Simulation summary

[RPBE] PmSmN₂ (R3̄m, rhombohedral), compare: mixture (remark: 4f levels left out): volume calculated with the RPBE functional = 16.86 Å³ per atom, energy of formation E_f at the RPBE level = -1.272 eV/atom
[a learned potential, which relaxed it where DFT didn't] POF2 (P-1): MLIP-relaxed volume = 15.35 Å³ per atom, formation energy after relaxation with a machine-learned potential only = -2.475 eV/atom, energy above hull after MLIP-only relaxation = 36 meV/atom
[HSE06 hybrid DFT] MnFe₂O₄ (Cmcm, orthorhombic): calculated min. direct gap = 2.30 eV, density = 5.47 g/cm³, energy above the convex hull of competing phases = 99 meV/atom; vs experiment: MnFe2O4 (spinel, Fd-3m): density = 5 g/cm³ (X-ray density)
[HSE06 hybrid DFT] Be₅Cl₆F₄ (I4̄, tetragonal): calculated min. direct gap = 7.77 eV
[r²SCAN+rVV10] RbAg₅S₃ (P4/nbm, tetragonal): density = 6.48 g/cm³, energy above the convex hull of competing phases = 16 meV/atom, cohesive energy = 3.24 eV/atom
[r2SCAN meta-GGA] Gd2Ir5Be2Sn (P4/mbm): density = 15.01 g/cm³, energy above the convex hull of competing phases = 16 meV/atom, cohesive energy = 6.18 eV/atom, DOS(E_F) = 0.35 per eV per atom
[r2SCAN meta-GGA] CsAu₃S₂ (P3̄m1, trigonal): density = 7.26 g/cm³, energy above the convex hull of competing phases = -35 meV/atom, cohesive energy = 3.38 eV/atom
[r2SCAN meta-GGA] Mo₄CoSiB₂ (I4/mcm, tetragonal): maximum magnetic moment on an individual atom = 1.61 μB, μ_0M = 0.28 T, absolute DOS spin polarization at E_F = 19 %, energy advantage of parallel spin alignment over the best alternative arrangement = 21.1 meV per magnetic atom